Simulation summary

Within r2SCAN+rVV10, Bi₂TlTe₄ (R3̄m, rhombohedral) is found to have a density of 7.92 g/cc, an energy above the lowest-energy combination of other phases of 56 meV atom⁻¹, a cohesive energy of 2.73 eV atom⁻¹ and a D(E_F) of 0.65 per eV per atom. WSrN₃ (P1, triclinic) was studied in r2SCAN, where its density equals 7.25 g/cc, its energy above the lowest-energy combination of other phases equals 51 meV atom⁻¹ and its cohesive energy equals 5.65 eV atom⁻¹. Within r2SCAN, ZrBaTe₃ (Pnma, orthorhombic) is found to have a density of 5.91 g/cc, an energy above the lowest-energy combination of other phases of 11 meV atom⁻¹ and a cohesive energy of 4.38 eV atom⁻¹. Within r2SCAN, AlY₃N (Pm3̄m, cubic) is found to have a density of 4.71 g/cc, an energy above the lowest-energy combination of other phases of -74 meV atom⁻¹, a cohesive energy of 5.21 eV atom⁻¹ and a D(E_F) of 0.40 per eV per atom. Pt₉TaHo₂ (P4/mmm, tetragonal) was studied in r2SCAN, where its density equals 19.02 g/cc, its energy above the lowest-energy combination of other phases equals -9 meV atom⁻¹ and its D(E_F) equals 0.28 per eV per atom. As measured, Pd20Sb7 (R-3) has a density of 11.3 g/cm³ (rhombohedral, X-ray diffraction). Within r2SCAN+rVV10, Pd₂₀Sb₇ (R3̄, rhombohedral) is found to have a density of 11.21 g/cc, an energy above the lowest-energy combination of other phases of -7 meV atom⁻¹, a cohesive energy of 4.47 eV atom⁻¹ and a D(E_F) of 0.34 per eV per atom. Within r2SCAN, Li₄OCl₂ (I4/mmm, tetragonal) is found to have a density of 2.06 g/cc, an energy above the lowest-energy combination of other phases of 14 meV atom⁻¹ and a cohesive energy of 3.70 eV atom⁻¹. V₇NbZn₁₆Bi₈O₄₈ (P1, triclinic) was studied in r2SCAN, where its density equals 6.24 g/cc, its energy above the lowest-energy combination of other phases equals 13 meV atom⁻¹ and its cohesive energy equals 4.64 eV atom⁻¹. Within r2SCAN, Cu₂LaSi₂ (I4/mmm, tetragonal) is found to have a density of 6.28 g/cc, an energy above the lowest-energy combination of other phases of -60 meV atom⁻¹, a cohesive energy of 4.83 eV atom⁻¹ and a D(E_F) of 0.28 per eV per atom. Measurements on SrB4O7 (Pmn21) find a density of 4 g/cm³. SrB4O7 (Pmn21) was studied in r2SCAN, where its density equals 4.01 g/cc, its energy above the lowest-energy combination of other phases equals -24 meV atom⁻¹ and its cohesive energy equals 6.69 eV atom⁻¹. PbPd₂La₂ (P4/mbm, tetragonal) was studied in r2SCAN, where its density equals 9.16 g/cc, its energy above the lowest-energy combination of other phases equals -41 meV atom⁻¹, its cohesive energy equals 4.68 eV atom⁻¹ and its D(E_F) equals 0.52 per eV per atom. ordered Hg₀.₅Cd₀.₅Te (C2/m, monoclinic) was studied in r2SCAN, where its density equals 7.44 g/cc, its energy above the lowest-energy combination of other phases equals 135 meV atom⁻¹ and its cohesive energy equals 1.77 eV atom⁻¹.